tetragonal CuFeSe2 (copper iron selenide) [#115]; r2SCAN-L (remark: not the ground state); net magnetic moment μ: 1.0 μ_B/atom
tetragonal Ti2CoIr2CuGa2 [#115]; HSE06; net magnetic moment μ: 0.2 μ_B/atom
orthorhombic Cr2Ir [#63]; HSE06; frequency of the lowest Γ-point optical mode (negative values denote imaginary frequencies): 90.23 cm-1
monoclinic Ge2BiGaSe5 [#8]; r2SCAN; effective mass of electrons: 0.48 mₑ
Pb3ZnSeTe3 [Amm2]; HLE16; mean high-frequency relative permittivity: 10.63; zero-frequency electronic refractive index (directional average): 3.260
monoclinic In5P2As2Sb [#8], ε = +1.6% along [100], all other strain components zero; PET-OMAD-S (machine-learned potential); strain energy Es: 2.256 meV atom⁻¹; uniaxial stress (+ tensile, − compressive): 1.564 GPa
tetragonal Ta5Fe [#123]; r2SCAN; frequency of the lowest Γ-point optical mode (negative values denote imaginary frequencies): 65.85 cm-1
Sr4MgO5 [I4/mmm]; MGGAC; directional harmonic mean hole mass ⟨1/mh*⟩⁻¹: 1.151 mₑ
tetragonal TiMnGa [#107]; r2SCAN; formation enthalpy: -0.2 eV/atom
LiAuH2 [R-3m], +1.5% uniaxial strain along [0001]; PBEsol; cell volume per atom: 10 Å³/atom
monoclinic NaAgAl2S2Te2 [#5]; r2SCAN; formation enthalpy: -0.9 eV/atom
RhPt5 [C2/m], +2.4% uniaxial strain along [100]; HSEsol; calculated energy band gap: 0.0 eV
rhombohedral Mg5ZnO6 [#155], +1% biaxial strain parallel to (0001); PBEsol; strain energy Es: 1.548 meV atom⁻¹; ⟨σ∥⟩ (tension positive): 2.385 GPa
Cs2NaRhF6 [Fm-3m], +4.5% biaxial strain in the (001) plane, other dimensions held; HSE06; calculated minimum direct energy gap: 4.322 eV
tetragonal Sr2Se3 [#109], at 3 GPa; PET-OMat-S (machine-learned potential) (remark: without LO-TO splitting); highest optical phonon frequency at Γ: 213 cm-1
In2Al2PBi3 [R3m]; HSE06 (remark: doubtful: it includes the strain energy of another functional's geometry); formation enthalpy: -0.1 eV/atom
tetragonal HfZr2Cu [#123]; HSE06; cell volume per atom: 20 Å³/atom
tetragonal Au2ZnGeTe4 [#121]; r2SCAN; formation enthalpy: -0.1 eV/atom
monoclinic Ba6Co2NiGe3 [#8]; HSEsol (remark: doubtful); mixing energy relative to Ba2NiGe and Ba2CoGe in the R3m structure: 1.509 meV atom⁻¹
cubic MnCo2Al [#225], (111) plane strained biaxially by +2.4%, remaining dimensions unchanged; r2SCAN+rVV10; density of states within about 0.2 eV of the Fermi energy: 0.684 states/eV per atom; ⟨vF⟩: 1.898 10⁵ m/s; spin polarization near the Fermi level: 8.26 %; max. atomic spin moment ms: 3.001 μ_B; strain energy Es: 19.74 meV atom⁻¹; ⟨σ∥⟩ (tension positive): 10.68 GPa
trigonal Ti3C2N [#164], +0.8% axial strain in the [1-100] direction; SevenNet-l3i5 (machine-learned potential); strain energy Es: 0.794 meV atom⁻¹; uniaxial stress (+ tensile, − compressive): 3.165 GPa
orthorhombic Hg2Zn3S2Te3 [#44], -2% axial strain in the [100] direction; HSE06; calculated minimum direct energy gap: 0.577 eV; strain energy Es: 2.151 meV atom⁻¹; uniaxial stress (+ tensile, − compressive): -1.262 GPa
ZnO [P3m1]; PBEsol; frequency of the lowest Γ-point optical mode (negative values denote imaginary frequencies): 48.18 cm-1
rhombohedral Be3ZnSeTe3 [#160]; PET-OMAD-S (machine-learned potential) (remark: without LO-TO splitting); highest optical phonon frequency at Γ: 530 cm-1